First-principles data

[DFT-r2SCAN] SiB2O5 (Cmc2_1): volume = 8.3 Å³/atom